| crystal | space group | case | theory | remark | result |
|---|---|---|---|---|---|
| O vacancy in amorphous In–Ga–Zn–O with a cation ratio In:Ga:Zn of 2:3:1 | - | N = 174 atoms, sample 3, E<sub>F</sub> − E<sub>CBM</sub> = 0, with respect to ½O<sub>2</sub> | HSE | a learned potential made the glass; not checked against measurements | E<sub>f</sub> at the most stable site (q = +2) 2.20 eV; E<sub>f</sub> at the most stable site (q = 0) 2.35 eV |
| GeRhZr | Pnma | r²SCAN meta-GGA geometry, axes labelled c, a, b from longest to shortest | LAK + Boltzmann transport with a constant mean free path | the same calculation in r2SCAN missed its lab check | ordinary Hall coefficient R<sub>0</sub> at 295 K in a weak field parallel to a (negative for electron-like carriers) -1.53 ×10⁻¹⁰ m³/C; ordinary Hall coefficient for B ∥ b and ω<sub>cτ</sub> ≪ 1 at 295 K (R<sub>H</sub> < 0 for electrons) 2.05 ×10⁻¹⁰ m³/C; low-field ordinary R<sub>H</sub> (295 K, H ∥ c) 1.45 ×10⁻¹⁰ m³/C; orientationally averaged weak-field ordinary Hall coefficient at 295 K 0.655 ×10⁻¹⁰ m³/C |
| SiHOH* dissociation to OH* and SiH* on the silicon-terminated hexagonal MoSi<sub>2</sub>(10-11) surface | - | - | harmonic transition-state theory on rev-vdW-DF2 | this method missed its lab check on barriers | log10(k<sub>1</sub>/s⁻¹), forward step, T = 200 °C 10.6; log10(k<sub>1</sub>/s⁻¹), forward step, T = 300 °C 11.0; log10(k<sub>1</sub>/s⁻¹), forward step, T = 400 °C 11.3; log10(k<sub>rev</sub>/s⁻¹) at 300 °C, per site at unit coverages 8.7 |
| H segregant at the Σ3 (112)[1-10] STGB in bcc Mo | - | A = 0.73 nm² per solute | r²SCAN | not checked against measurements | segregation energy of the interstitial solute to the free surface, referenced to an interstitial site in bulk Mo, most favourable site on either fracture surface (negative favours segregation) -1.47 eV |
| amorphous form of InGaZnO<sub>4</sub> | - | O atom (bonded to 1 Ga and 3 Zn; 3.75 Å from the defect) at an O vacancy holding one H (charge -1; as H on metal; the missing O was bonded to 1 In and 3 Zn; nearest metals In at 1.4 Å, Zn at 2.2 Å, Zn at 2.4 Å, Zn at 3.0 Å and In at 3.2 Å) | r²SCAN | not checked against measurements; a learned potential made the glass; metals trap two of the electrons, and in HSE06 such forms are almost never as stable as charge +1; includes a lasting rearrangement of the glass; without the cell's charged background, about 0.2 eV higher per unit of positive charge; with the core hole its sign may differ | O 1s binding energy shift in the initial-state approximation, relative to the O mean in the pristine film 0.48 eV; initial-state O 1s core-level binding energy shift relative to the same atom in the defect-free structure 0.03 eV |
| a-Si<sub>3</sub>N<sub>4</sub> surface bearing 4.3 NH<sub>2</sub> groups and 4.3 NH groups per nm² | - | reaction [C4H11O3Si]* + Mo(CO)6 → [C4H11O3Si]Mo(CO)5* + CO at a full inhibitor layer of butyltrihydroxysilane (bound by Si(nBu)(OH)3 + NH2* → SiC4H11O3* + NH3; 3.4 per nm²), less one molecule per cell,, 1.16 nm² supercell, gas pressure 10 Pa | transition-state theory on r2SCAN+rVV10 | not checked against measurements; an unconfirmed saddle; its edge-sharing tetrahedra may be unusually reactive; one patch of a glass that a learned potential made; the reference layer relaxed to a lower form; the separated products may be too high; the slab has a lower form; with estimated vibrations | log10 of the net turnover frequency in s⁻¹ at 150 °C, neglecting competing reactions -8.4; log10 of the net turnover frequency in s⁻¹ at 250 °C, neglecting competing reactions -7.0; log10 of the net turnover frequency in s⁻¹ at 350 °C, neglecting competing reactions -6.0 |
| gas-phase dissociation MoCpCl → MoCl + Cp | - | - | CCSD(T)//ωB97X-D3(BJ) | not checked against measurements | BDE(0 K) 4.04 eV |
| AlNi | Pm-3m | N at a vacancy trap on the Ni sublattice, 1 Ni and 4 Al around the N atom, energy to form the vacancy counted, N<sub>2</sub> gas as the N source, removed Ni placed in a pure Ni reservoir | r²SCAN | not checked against measurements | solution energy E<sub>sol</sub> excluding zero-point energy 1.58 eV; heat of solution with zero-point correction 1.60 eV |